Calculated properties

Task: estimate the DFT (r2SCAN) result for an O atom (bonded to 3 Ga; 2.69 Å from the defect) at an O vacancy with one H 3.4 Å away (charge -1; as H on metal; the missing O was bonded to 2 Ga and 2 Zn; the metals nearest to the vacant site are Zn at 1.3 Å, Zn at 1.6 Å, Ga at 2.3 Å, In at 2.8 Å and Ga at 3.2 Å) in amorphous InGaZnO4 (cooled at 3 K/ps) (remark: such values missed their lab check; a learned potential made the glass; it may ionize in a larger cell; metals trap two of the electrons, and in HSE06 such forms are almost never as stable as charge +1).
Answer: ¹⁷O QCC (C_Q) 5.88 MHz and quadrupolar asymmetry 0.20